DFT results

Task: estimate the TASK result for a Si dangling bond (backed by three O) near the interface of SiO2 on Si(111) (model 2) (1.2 Å into the amorphous SiO2 from interface 1) (remark: one site in one model; shallow levels aren't counted).
Answer: stable charge across the gap of Si 0.00 e

Q: What does HISS give for an N dangling bond (backed by two Si) with O in place of the N near the interface of Si4O5N2 on Si(001) (3.7 Å into the amorphous Si4O5N2 from interface 2) (remark: one site in one model; shallow levels aren't counted)?
A: The stable charge across the gap of Si is 0.00 e.

Q: What does r2SCAN give for interstitial hydrogen near the HfO$_2$/Si(001) heterointerface (0.6 Å into the Si from interface 1, the upper (001) face of Si against HfO2, bonded to 1 O at charge +1, bonded to 1 Hf + 1 Si at charge -1) (remark: one site in one model; shallow levels aren't counted; its depth differs with its charge)?
A: The stable charge across the gap of Si is 1 e.

Q: What does HISS give for interstitial O near the interface of HfO$_2$/SiO$_2$ on Si(001) (6.5 Å into the Si from interface 1, the upper (001) face of Si against SiO2, bonded to 2 Si at charge 0) (remark: one site in one model; shallow levels aren't counted)?
A: The stable charge across the gap of Si is 0.00 e.